hybrid DFT (HSE06) gives FeScO3 in #155 (at 4 GPa) a magnetic moment of 0.00 μB/atom. MACE-MPA-0 (machine-learned potential) predicts that WCr3O8 in Cmmm (remark: without LO-TO splitting) has a maximum zone-center phonon frequency (no LO-TO splitting) of 779 1/cm.